{"compound": "tetragonal YSc2InN4", "space_group": "I4/mmm", "method": "DFT-r2SCAN", "CBM effective mass [m0]": 0.36}
{"compound": "ScIn2GaO6", "space_group": "R3", "method": "DFT-PBE", "CBM effective mass [m0]": 0.29}
{"compound": "trigonal Mg2ZnO3", "space_group": "P-3m1", "system": "+1% biaxial strain in the (11-20) plane, other dimensions held", "method": "optB88-vdW", "CBM effective mass [m0]": 0.29}
{"compound": "indium monosulfide (InS)", "system": "two-dimensional (2D) nanosheet, -0.75% uniaxial strain in its plane, at right angles to a shortest lattice vector", "method": "DFT (LDA)", "CBM effective mass [m0]": 0.23}
{"compound": "AuHO", "space_group": "Aem2", "system": "-2.4% biaxial strain in the (100) plane", "method": "r²SCAN+D3(BJ)", "CBM effective mass [m0]": 0.66}
{"compound": "monoclinic Cs2Na2Sb2O5", "space_group": "Cm", "method": "DFT-PBE", "CBM effective mass [m0]": 0.89}
{"compound": "orthorhombic Mg2SnTiO6", "space_group": "Pmm2", "method": "DFT-r2SCAN", "CBM effective mass [m0]": 0.49}
{"compound": "WMo3Te8", "space_group": "Pmm2", "method": "DFT (LDA)", "remark": "doubtful", "CBM effective mass [m0]": 0.50}
{"compound": "rhombohedral KNCO", "space_group": "R3m", "method": "SCAN", "CBM effective mass [m0]": 0.66}
{"compound": "InGa3N4", "space_group": "Cm", "system": "+0.5% biaxial strain in the (100) plane", "method": "DFT-PBE", "CBM effective mass [m0]": 0.10}
{"compound": "tetragonal Hf2SnSiO8", "space_group": "I-4m2", "system": "-3% biaxial strain in the (110) plane", "method": "DFT-PBEsol", "CBM effective mass [m0]": 0.55}
{"compound": "trigonal BeZnS2", "space_group": "P3m1", "method": "r²SCAN+D3(BJ)", "CBM effective mass [m0]": 0.63}
{"compound": "orthorhombic In2GaP3", "space_group": "Imm2", "system": "+1.6% uniaxial strain along [010], other dimensions held", "method": "DFT-PBEsol", "CBM effective mass [m0]": 0.06}
{"compound": "tetragonal magnesium chloride (MgCl2)", "space_group": "P42/mnm", "system": "+2% biaxial strain in the (001) plane", "method": "PBEsol+D3", "CBM effective mass [m0]": 0.37}
{"compound": "Ba3Sn2", "space_group": "P43212", "system": "-1.5% uniaxial strain along [001], other dimensions held", "method": "DFT (LDA)", "remark": "doubtful: the k-points may have missed a band edge, or a crossing of bands", "CBM effective mass [m0]": 1.02}
{"compound": "Mg2SnGeN4", "space_group": "Pc", "system": "-1% biaxial strain in the (001) plane", "method": "DFT-PBE", "CBM effective mass [m0]": 0.21}
{"compound": "trigonal ScGaTe3", "space_group": "P3m1", "system": "on the lattice of ScInTe3", "method": "r²SCAN+SOC", "remark": "doubtful: the gap is so narrow that the bands may be inverted", "CBM effective mass [m0]": 0.45}
{"compound": "Al3B3N5As", "space_group": "Cm", "method": "DFT-PBEsol", "CBM effective mass [m0]": 0.54}
{"compound": "tetragonal Ba2PbSnO6", "space_group": "I4/m", "system": "at 6 GPa", "method": "DFT-PBE", "CBM effective mass [m0]": 0.33}
{"compound": "WMo3O12", "system": "two-dimensional (2D) nanosheet, -2% biaxial strain in its plane", "method": "DFT-r2SCAN", "CBM effective mass [m0]": 0.45}
{"compound": "orthorhombic Na6Cl5I", "space_group": "Cmmm", "system": "+1% biaxial strain in the (001) plane", "method": "DFT-PBE", "CBM effective mass [m0]": 0.37}
{"compound": "β-silicon nitride", "space_group": "P63/m", "system": "-3% uniaxial strain along [1-100]", "expt.": "Si3N4 (amorphous): electron mass = 0.5 m_e (film, approximate value)", "method": "PBEsol+D3(BJ)", "CBM effective mass [m0]": 0.49}
{"compound": "BiSbO4", "space_group": "Cmmm", "system": "-1.6% biaxial strain in the (001) plane", "method": "DFT-PBEsol", "CBM effective mass [m0]": 0.38}
{"compound": "triclinic Si11GeN16", "space_group": "P1", "method": "DFT-PBEsol", "CBM effective mass [m0]": 0.62}
{"compound": "monoclinic Li2CuTeS3I", "space_group": "Cm", "system": "+1% biaxial strain in the (010) plane", "method": "GLLB-SC", "CBM effective mass [m0]": 0.41}
{"compound": "Ba2ZrTiO6", "space_group": "Fm-3m", "method": "DFT-r2SCAN", "CBM effective mass [m0]": 0.62}
{"compound": "AlGa3O6", "space_group": "R3", "method": "DFT-PBE", "CBM effective mass [m0]": 0.26}
{"compound": "HfO2", "space_group": "Pca21", "system": "+2% biaxial strain in the (001) plane", "method": "DFT-PBEsol", "CBM effective mass [m0]": 1.77}
{"compound": "trigonal W4S3Se5", "space_group": "P3m1", "system": "+2.25% uniaxial strain along [0001], other dimensions held", "method": "GFN1-xTB (tight binding)", "remark": "doubtful: it relaxed to a cell whose proportions differ from the given one's by over 8%", "CBM effective mass [m0]": 0.80}
{"compound": "cuprite (cuprous oxide)", "system": "-1.2% biaxial strain in the (110) plane", "expt.": "unstrained Cu2O (cuprite, Pn-3m): electron mass = 0.99 m_e (polaron mass, uncorrected)", "method": "DFT-PBEsol", "CBM effective mass [m0]": 0.97}
{"compound": "trigonal Al2InGaO6", "space_group": "P-3m1", "system": "+0.75% uniaxial strain along [0001]", "method": "DFT (LDA)", "CBM effective mass [m0]": 0.29}
{"compound": "rhombohedral Ag2TaNbO6", "space_group": "R-3", "system": "+1% uniaxial strain along [0001]", "method": "DFT-PBEsol", "CBM effective mass [m0]": 0.44}